Q: What does DFT (PBEsol) give for a (110)-stacked superlattice of perovskite-structured BaTiO₃ and BaSnO₃ (3 and 1 cation planes in turn, stress-free, space group Pmm2, pseudocubic axes a ≤ b) (remark: not checked against measurements)?
A: The mean polar displacement of Ti along a is 0.000 Å, the mean polar displacement of Ti along b is 0.000 Å and the mean polar displacement of Ti along c is 0.172 Å.

Task: estimate the DFT-LDA result for perovskite BaTiO₃ with 2 substitutional Na_Ba and 1 V_O in 8 formula units (unstressed, most stable arrangement identified, Pm space group, pseudo-cubic notation with a ≤ b ≤ c) (remark: not checked against measurements; includes local shifts around the defects).
Answer: mean polar displacement of Ti along a 0.000 Å, mean polar displacement of Ti along b 0.053 Å and mean polar displacement of Ti along c 0.122 Å

Q: What does DFT-LDA give for perovskite SrTiO₃ with 6 Sr replaced by Pb in a supercell of 8 formula units (one special quasirandom structure relaxed to zero stress, space group P4mm, pseudocubic a ≤ b ≤ c) (remark: not checked against measurements; omits the quantum motion that keeps real SrTiO3 non-polar; includes local shifts around the defects)?
A: The mean polar displacement of Ti along a is 0.000 Å, the mean polar displacement of Ti along b is 0.000 Å and the mean polar displacement of Ti along c is 0.219 Å.

Q: What does DFT-LDA give for (In + Cl)-doped rutile TiO₂ (16-f.u. cell, 1 Ti replaced with In, 1 O replaced with Cl) (lowest-energy configuration found, relaxed to zero stress, space group Cm, parent rutile axes with a ≤ b) (remark: not checked against measurements; the rutile cell can't hold a distortion that may lower it; undoped rutile TiO2 comes out much too soft; includes local shifts around the defects)?
A: The mean polar displacement of Ti along a is 0.012 Å, the mean polar displacement of Ti along b is 0.028 Å and the mean polar displacement of Ti along c is 0.000 Å.

Task: estimate the DFT-LDA result for BaTiO₃ (perovskite, 8 f.u. cell, 1 Na in place of Ba, 1 Nb in place of Ti) (one special quasirandom structure relaxed to zero stress, space group R3m, pseudocubic a ≤ b ≤ c) (remark: not checked against measurements; includes local shifts around the defects).
Answer: mean polar displacement of Ti along a 0.078 Å, mean polar displacement of Ti along b 0.078 Å and mean polar displacement of Ti along c 0.078 Å

Task: estimate the DFT (PBEsol) result for lanthanum- and potassium-codoped perovskite BaTiO₃, 1 La and 1 K for Ba per 8 formula units (lowest-energy configuration found, zero stress, space group Cm, pseudocubic axes with a ≤ b ≤ c) (remark: not checked against measurements; includes local shifts around the defects).
Answer: mean polar displacement of Ti along a 0.084 Å, mean polar displacement of Ti along b 0.084 Å and mean polar displacement of Ti along c 0.102 Å

Q: What does r2SCAN+rVV10 give for perovskite SrTiO3 with 1 Ca for Sr and 1 Hf for Ti in 8 formula units (one quasi-random cell, stress-free, space group P1, pseudocubic axes a ≤ b ≤ c) (remark: not checked against measurements; the perovskite cell's tilts and polarity may come from its cation order; omits the quantum motion that keeps real SrTiO3 non-polar; includes local shifts around the defects)?
A: The mean polar displacement of Ti along a is 0.057 Å, the mean polar displacement of Ti along b is 0.044 Å and the mean polar displacement of Ti along c is 0.074 Å.

Q: What does DFT (PBEsol) give for the Ruddlesden-Popper phase Sr₅Ti₄O₁₃ with 1 La-for-Sr and 1 Na-for-Sr substitutions per 2 formula units (lowest-energy arrangement found, stress-free, space group P1, axes of the ideal Ruddlesden-Popper cell with a ≤ b) (remark: not checked against measurements; functionals disagree on whether it's polar; its symmetry isn't settled; includes local shifts around the defects)?
A: The mean polar displacement of Ti along a is 0.004 Å, the mean polar displacement of Ti along b is 0.009 Å and the mean polar displacement of Ti along c is 0.050 Å.

Q: What does DFT (PBEsol) give for (Pb + F)-doped rutile TiO₂ (16-f.u. cell, 1 Ti replaced with Pb, 2 O replaced with F) (most stable configuration found, cell and ions fully relaxed, C2 symmetry, ideal rutile axes (a ≤ b)) (remark: not checked against measurements; the rutile cell can't hold a distortion that may lower it; undoped rutile TiO2 comes out much too soft; includes local shifts around the defects)?
A: The mean polar displacement of Ti along a is 0.007 Å, the mean polar displacement of Ti along b is 0.007 Å and the mean polar displacement of Ti along c is 0.000 Å.